{"compound": "IrSi", "space_group": "Pnma", "system": "Ir-site vanadium", "method": "DFT (r2SCAN)", "q_Bader(V) [e]": 1.13, "V site moment, m(V) [Bohr magnetons]": 1.16, "V_rel [Å3]": 0.3, "d_min(V-Si) [Å]": 2.50, "d_min(V-Ir) [Å]": 2.74}
{"compound": "single V atom on freestanding 1T-TiS2 monolayer with two S vacancies at nearest sites on opposite faces", "system": "where it lands", "method": "r²SCAN+rVV10", "net atomic charge of V from Bader analysis [e]": 1.03, "Hirshfeld-partitioned spin magnetization on V [Bohr magnetons]": 2.90, "total spin moment M_tot [Bohr magnetons]": 1.02, "d_min(V–S) [Å]": 2.39, "d_min(V–Ti) [Å]": 2.82}
{"compound": "Pt", "space_group": "Fm-3m", "system": "V on Pt's site at the coherent twin boundary on (111)", "method": "DFT (r2SCAN)", "vanadium Bader net charge at the nearest site to the fault plane [e]": 1.48, "nearest-neighbor distance of V on the site nearest the fault plane [Å]": 2.72, "Bader charge of V far from the fault [e]": 1.48, "V nearest-neighbour distance far from the fault plane [Å]": 2.718, "defect relaxation volume away from the fault, in the bulk-like region [Å3]": -2.5}
{"compound": "RhSi", "space_group": "Pnma", "system": "Si-site vanadium", "method": "DFT (r2SCAN)", "q_Bader(V) [e]": 1.26, "V site moment, m(V) [Bohr magnetons]": 0, "V_rel [Å3]": 3.5, "d_min(V-Rh) [Å]": 2.35, "d_min(V-Si) [Å]": 2.68}
{"compound": "CoSi2", "space_group": "Fm-3m", "system": "vanadium diffusing interstitially", "method": "DFT (r2SCAN)", "q_Bader(V) at the transition state [e]": 0.78, "m_V at the TS [Bohr magnetons]": 0.86, "saddle-point relaxation volume [Å3]": 12.7, "shortest V–Si separation in the transition-state geometry [Å]": 2.29, "shortest V–Co separation in the transition-state geometry [Å]": 2.82}
{"compound": "added V atom in a-Ir45Ta55", "system": "relaxed from the largest voids, mean over sites", "method": "DFT (r2SCAN)", "remark": "a learned potential made the glass", "QTAIM charge of V at the saddle point of the hop with the smallest migration barrier [e]": 0.64, "V Bader volume in the transition state for the lowest-barrier migration hop [Å3]": 11.0, "magnetic moment of V at the saddle point of the jump with the lowest migration barrier [Bohr magnetons]": 0.2, "shortest interatomic distance to V at the saddle point of the minimum-barrier jump [Å]": 2.37}
{"compound": "Ni2Si", "space_group": "Pnma", "system": "vanadium diffusion by exchange with a vacancy, on Ni's site, paired with a vacancy of Ni, axes b < a < c", "method": "DFT (r2SCAN)", "net atomic charge of V from Bader analysis, lowest-energy state [e]": 1.07, "local magnetic moment on V in the most stable configuration [Bohr magnetons]": 1.50, "defect-induced volume change upon relaxation, lowest-energy state [Å3]": -0.1, "minimum V-Si distance in the ground state [Å]": 2.47, "minimum V-Ni distance in the ground state [Å]": 2.57}
{"compound": "Os", "space_group": "P6_3/mmc", "system": "vanadium diffusion by exchange with a vacancy, on Os's site, paired with a vacancy of Os", "method": "DFT (r2SCAN)", "q_Bader(V) at the transition state [e]": 1.23, "m_V at the TS [Bohr magnetons]": 0, "saddle-point relaxation volume [Å3]": -2.1, "shortest V–Os separation in the transition-state geometry [Å]": 2.40}